DFT results

| formula | space group | system | theory | remark | result |
|---|---|---|---|---|---|
| NiTi | P21/m | neutral B interstitial, under -1.5% of biaxial strain in the (010) plane, 24-atom cell | PBE | - | D(E) averaged from about 0.4 eV below to about 0.4 eV above E_F 0.915 states/eV per atom |
| Ga₄Al₂N₅P | P3m1, No. 156 | point defect Sn(Al) (next to 4 N), 1 in 8 | LDA | - | D(E) averaged from about 0.4 eV below to about 0.4 eV above E_F 0.092 states/eV per atom |
| B₄N₂AsP | P1, No. 1 | - | GFN1-xTB (tight binding) | - | D(E) averaged from about 0.4 eV below to about 0.4 eV above E_F 0.164 states/eV per atom; shear modulus (VRH average) 94.40 GPa; Hill Young's modulus E_H 241.8 GPa; max. Γ phonon freq. (computed cell) 987.6 1/cm; mixing energy relative to B₂NP and B₂NAs in the Cm structure 17.09 meV atom⁻¹; ν (Hill average) 0.281 |
| TaNbS₂Se₂ | P6̄m2, No. 187 | - | PBE+D3(BJ) | doubtful | D(E) averaged from about 0.4 eV below to about 0.4 eV above E_F 0.668 states/eV per atom |